* aqueous conversion of [RuO2(C2O4)(H2O)] (trigonal bipyramidal, triplet, ligand bound by 2 carboxyl O) to [RuO(C2O4)(OH)2(H2O)] (octahedral, singlet, ligand bound by 2 carboxyl O), balanced by liquid water; ligand, in any protonation state: oxalate: ωB97M-V/SMD//B3LYP-D4 with 12 explicit outer waters and a learned potential's vibrations (remark: not checked against measurements; unsure by about 10 kJ/mol) standard Gibbs free energy change at 25 °C 21.0 kJ/mol
* amorphous In-Zn-O with In:Zn = 1:2, O atom (bonded to 1 In and 3 Zn at 1.98 to 2.08 Å), pristine, quenched model 4: DFT (r2SCAN) (remark: such values missed their lab check; a learned potential made the glass) nuclear quadrupole coupling constant C_Q of ¹⁷O 3.51 MHz, quadrupole asymmetry parameter η 0.79
* cubic AlRu (Pm3̄m), vacancy-mediated migration of vanadium, initial V substitution on the Ru sublattice with an Ru vacancy, most stable pair places V on an Al site, chemical-potential bounds set by the pure elements or zero vacancy formation energy, no other compounds considered: optB86b-vdW on r2SCAN geometries (remark: the same calculation in r2SCAN missed its lab check; an upper bound; diffusion in real samples may be far faster) activation energy for diffusion including vacancy formation in the ruthenium-rich limit 3.26 eV, activation energy for diffusion including vacancy formation in the aluminum-rich limit 2.00 eV
* (101) surface of α-cristobalite SiO₂ with 4.9 Q³ silanols per nm², reaction O-H* + Si(OMe)4 + NH3 → O-Si(OMe)3* + MeOH + NH3 (first ligand exchange), 1.63 nm² surface cell: r2SCAN+rVV10 (remark: this method missed its lab check on barriers; a lower path may exist) ΔE‡ relative to the adsorbed reactants 0.61 eV, transition-state energy relative to the separated reactants -1.16 eV, E(TS) − E(adsorbed products) 0.63 eV, effective activation barrier E_eff (maximum height of any state above any preceding state, desorption included) 1.18 eV
* baddeleyite (O₂Zr), Ga_Zr-Ta_Zr complex, charge -1, spin 1/2, about C1 symmetry, nucleus: Zr with 7 O at 2.04 to 2.28 Å, 3.42 Å from the atom with the most spin: hybrid DFT (HSE06) (remark: hardly checked against measurements for such a metal; the isotropic part is numerically unsure by about 3 MHz; the isotropic part lacks core polarization) ⁹¹Zr isotropic hyperfine coupling constant -12.6 MHz
* Al adsorbed on free-standing single-layer GaTe: rev-vdW-DF2 thermodynamically stable charge state with the Fermi level at mid-gap 1 e
* gas-phase reaction between Zn(C₂H₅)₂ and atomic O yielding Zn(CH₃CH)(C₂H₅) and OH by abstraction: PW6B95-D3(BJ)//ωB97X-D3(BJ) H(products) − H(reactants) at 298 K -32.5 kJ/mol
* β-Ga₂O₃, Mg_Ga-Zn_Ga complex, charge 0, spin 1, on the Ga site with 4 O at a mean 1.84 Å and the Ga site with 6 O at a mean 2.00 Å, about C1 symmetry, nucleus: Mg with 6 O at 2.01 to 2.13 Å, part of the defect, 2.07 Å from the atom with the most spin: PBEsol on HSE06 geometries (remark: the ground state is unsure; the isotropic part lacks core polarization) isotropic HFCC of magnesium-25 1.05 MHz, b(²⁵Mg) = (A∥ − a)/2 -0.10 MHz
* Ge(100)-(2×1) with 0.5 ML SH and 0.5 ML H, one of each per dimer, every SH on the same side of the dimer row, reaction S-H* + AlMe3 → S-AlMe2* + CH4 (first ligand exchange), surface cell area 1.28 nm²: transition-state theory on RPBE//r2SCAN+rVV10 (remark: r2SCAN+rVV10 missed its lab check on barriers) base-10 logarithm of the per-site rate (s⁻¹, per free site) of barrier crossing from the gas at 1 Torr and 100 °C -8.7, base-10 logarithm of the per-site rate (s⁻¹, per free site) of barrier crossing from the gas at 1 Torr and 200 °C -7.0, base-10 logarithm of the per-site rate (s⁻¹, per free site) of barrier crossing from the gas at 1 Torr and 300 °C -5.9, base-10 logarithm of the per-site rate (s⁻¹, per free site) of barrier crossing from the gas at 1 Torr and 400 °C -5.1
* HCOOH adsorbed on Ru(10-15) precovered with 1.8 PhEt per nm², 1.69 nm² cell, PhEt: ethylbenzene: rev-vdW-DF2 (remark: this method missed its lab check on clean surfaces; an adsorbed state may be short-lived) adsorption energy (negative values indicate binding) -1.23 eV
* diamond cubic Si, C_Si-Pt_Si complex, spin magnetic moments of 0 and 1 μB in charge states 0 and -1, respectively: DD-r2SCAN (remark: such barriers missed their lab check, and real ones can be far lower) Marcus-theory energy barrier to electron capture, initial charge 0 0.04 eV, Marcus-theory energy barrier to hole capture, initial charge -1 1.57 eV
* bare AlN(10-10), ordered monolayer of the thiol C10H5F17S (R-SH → RS* + H*, R = 1H,1H,2H,2H-perfluorodecyl, H* on a surface anion), 2.59 molecules per nm², 2 per cell: r2SCAN+rVV10 on rev-vdW-DF2 geometries (remark: this kind of calculation missed its lab check; such changes were mostly too negative; a packing with broken molecules is lower, so the layer may not last) ΔWF upon coating (vacuum-level offset, band bending not included) 0.00 eV
* ferroelectric orthorhombic HfO₂, N_O-N_O complex, minimum-energy configuration at every charge state: hybrid DFT (HSE06) (remark: the spin is unsure; not checked against measurements) P_min (q = +2, EF at VBM), lowest principal value of the elastic dipole tensor Pij (P > 0 for expansion) 5.0 eV, intermediate principal component of the defect elastic dipole in charge state +2, Fermi energy at the valence-band maximum, positive for a defect that expands the host 9.9 eV, P1 in the +2 charge state for EF = Ev (elastic dipole principal values ordered P1 ≥ P2 ≥ P3, positive for dilatation of the crystal) 17.5 eV
* MoB (I41/amd): TASK (remark: not checked against measurements) areal ballistic conductance for transport normal to the (001) plane 0.585 ×10¹⁵ S/m², areal ballistic conductance for transport normal to the (100) plane 0.777 ×10¹⁵ S/m², areal ballistic conductance for transport normal to the (110) plane 0.759 ×10¹⁵ S/m², areal ballistic conductance for transport normal to the (101) plane 0.774 ×10¹⁵ S/m², areal ballistic conductance for transport normal to the (111) plane 0.757 ×10¹⁵ S/m², orientation-averaged ballistic conductance per unit area 0.719 ×10¹⁵ S/m²
* CH₃NCH_ads → CH₃NC_ads + H_ads on silicon-terminated Mo₅Si₃(110): harmonic transition-state theory on r2SCAN+rVV10//rev-vdW-DF2 (remark: the same calculation in rev-vdW-DF2 missed its lab check on barriers; the barrier may be too low, as DFT didn't follow the whole path; a much lower path may exist) log10 of the forward rate constant in s⁻¹ at 200 °C 1.8, log10 of the forward rate constant in s⁻¹ at 300 °C 4.1, log10 of the forward rate constant in s⁻¹ at 400 °C 5.8, log10 of the reverse rate coefficient in s⁻¹ per surface site at 300 °C, for unit coverages of the reacting species 5.1
* amorphous In-Zn oxide (In:Zn = 2:1), Zn atom (bonded to 4 O; 1.91 Å from the defect) at an O vacancy (charge 0; the missing O was bonded to 1 In and 3 Zn; nearest metals Zn at 1.9 Å, In at 2.2 Å, Zn at 2.3 Å, Zn at 2.3 Å and In at 3.3 Å): DFT (r2SCAN) (remark: not checked against measurements; a learned potential made the glass; includes a lasting rearrangement of the glass; with the core hole its sign may differ) ΔEB(Zn 1s, initial state) with respect to the pristine-film Zn average 0.40 eV, initial-state Zn 1s core-level shift (CLS) from the same atom's binding energy in the pristine structure 0.26 eV